Simulation summary

According to r2SCAN meta-GGA, IrNi₂ (space group Immm, orthorhombic) (remark: metallic, and in good metals electrons carry most of the heat) has a bulk/shear modulus ratio of 2.13, a compressional wave velocity of 5.35 km/s, a transverse speed of sound of 2.88 km/s, a Debye velocity of 3.21 km/s, a ΘD of 418 K and a minimum phonon thermal conductivity of 1.2 W/(m·K).